Crystal & Symmetry & Theory & G-modulus [GPa] & Young's modulus [GPa] & Transverse contraction ratio & Mass per unit volume [g cm⁻³] & Bulk modulus of elasticity [GPa] & Universal elastic anisotropy (A$_{U}$) \\
\hline
PdPtAuSn & I-4m2 & r2SCAN & 14.3 & 41.8 & 0.46 & 15.2 & 166 & 6.2 \\
Ba$_{2}$LaAlSe$_{5}$ & Cmc2$_{1}$ & r²SCAN+rVV10 & 19.9 & 51.1 & 0.28 & 5.08 & 38.3 & 0.88 \\
HfZrZn$_{2}$In & Amm2 & r2SCAN & 68.5 & 171 & 0.25 & 9.20 & 113 & 0.37 \\
CuPt$_{3}$B & C2/m & r2SCAN & 59.1 & 162 & 0.37 & 15.8 & 202 & 1.0 \\
Sc$_{4}$ZrAl & Cmmm & r2SCAN & 39.3 & 98.5 & 0.25 & 3.66 & 66.8 & 0.74 \\
Rb$_{2}$CeUN$_{4}$ & P2/m & r2SCAN & 38.5 & 101 & 0.31 & 6.80 & 84.0 & 1.9 \\
CaNi$_{6}$In$_{6}$ & Immm & r2SCAN & 52.4 & 136 & 0.30 & 8.42 & 113 & 0.31 \\
TiIr4Zn2In & P4/mmm & r2SCAN & 97.8 & 257 & 0.31 & 15.1 & 229 & 0.48 \\